With r²SCAN, we obtain for sodium cadmium phosphate (NaCdPO₄) (I-4, no. 82) (+3% biaxial strain parallel to (100), zero out-of-plane strain) a theoretical band gap of 3.53 eV.
With GW (G0W0@r2SCAN), we obtain for the rubidium potassium iridium oxide Rb₂KIrO₆ (Fm-3m, no. 225) a theoretical band gap of 2.03 eV.
Calculations on half-Heusler TiPtGe (F-43m) (+1.5% uniaxial strain along [110]) with HSE yield a theoretical band gap of 1.56 eV.
With GGA-PBEsol, we obtain for intermetallic Ta₂Rh₂In (I4/mmm, no. 139) a theoretical band gap of 0.00 eV.